First-principles data

With PBEsol, for the best-conducting or the mean polarisation, we obtain for Sr2Mg17 (space group R-3m, rhombohedral) (wavelength: 350, thickness: 10) a lowest plasmon energy for the most conductive or the average polarisation of 10.04 eV.
Calculations on RhIrSe2S (space group P21/m, monoclinic) (temperature: 300) with Boltzmann equation in PET-MAD, on a structure that the potential relaxed and DFT didn't yield a coherence (tunnelling) conductivity normalised to total κL at 300 K (BTE, MLIP force constants) of 3 %, a MLIP-BTE ratio of four-phonon to total scattering for heat-conducting modes at T = 300 K of 3 % and a κ-weighted median phonon MFP (MLIP, BTE, 300 K) of 24.3 nm.
With r²SCAN, we obtain for Rb4HgAs2 (space group R-3m, rhombohedral) a formation energy from the elements of -0.55 eV per atom.
Calculations on Ba4Pt5Si3 (space group R3, rhombohedral) with PBE, from the Fermi surface yield a ⟨ħω_p⟩ of 2.36 eV.
With r²SCAN, we obtain for BiBeO2F (space group P4mm, tetragonal) a crystallographic density Dx of 7.59 g/cm³, an energy relative to competing phases of 208 meV atom⁻¹ and an E_coh of 4.65 eV per atom.
Calculations on BaNH (space group Pnma) with DD-RSH-CAM with spin-orbit coupling yield a theoretical bandgap energy of 3.31 eV.
In experiments on MgGeO3 (phase not stated), the formation enthalpy is -1208.3 kJ/mol (298 K). With r²SCAN, we obtain for MgGeO3 (space group Pmma, orthorhombic) a formation energy from the elements of -2.27 eV per atom.
Calculations on Ba2BrCl3 (space group Pn-3m, cubic) with r2SCAN+rVV10 yield a net spin moment of 0.00 μ_B/atom.
With GGA-PBEsol, we obtain for BaTaNbO6 (space group P63, hexagonal) a V/N of 15.4 Å³ per atom.
Calculations on Li2BAsO4 (space group Cc, monoclinic) with r²SCAN yield a formation energy from the elements of -2.11 eV per atom.
With r2SCAN+rVV10, we obtain for LiBeBr3 (space group C2/m, monoclinic) a crystallographic density Dx of 3.77 g/cm³, an energy relative to competing phases of 34 meV atom⁻¹ and an E_coh of 3.34 eV per atom.
With r²SCAN, we obtain for LiSb2 (space group P4/mbm, tetragonal) a V/N of 24.0 Å³ per atom.